Computed values

Calculations on Zr2NbCo4Ge2Si2 (space group Immm) with r²SCAN yield a mean E_vac for a set of vacancies of 2.11 eV. Calculations on LuMgCu4 (space group F-43m) with r²SCAN yield a mean E_vac for a set of vacancies of 1.38 eV. Calculations on Sc2Re3Al (space group P63/mmc) with r²SCAN yield a mean E_vac for a set of vacancies of 3.16 eV. With r²SCAN, we obtain for ReRh (space group Pmma) a mean E_vac for a set of vacancies of 2.78 eV. Calculations on ScNbFeAl3 (space group P-3m1) with r²SCAN yield a mean E_vac for a set of vacancies of 2.09 eV. Calculations on ZrNiSi (space group Pnma) with r²SCAN yield a mean E_vac for a set of vacancies of 2.52 eV. With r²SCAN, we obtain for ScNb4Ge3 (space group I4/mcm) a mean E_vac for a set of vacancies of 1.49 eV. Calculations on ScMoGe (space group I4/mmm) with r²SCAN yield a mean E_vac for a set of vacancies of 2.15 eV.